crystal, case, method, remark, Δμ_spin of the ferromagnetic slab (coated − uncoated) [μB per molecule]
adsorbate-free Co(0001) surface, "ordered monolayer of the thiol C12H23F3S (R-SH → RS* + ½ H2, R = 12,12,12-trifluorododecyl), 4.76 molecules per square nanometre, with 1 in the computational cell", rev-vdW-DF2, not checked against measurements; uncertain by about 0.2 μB, -0.7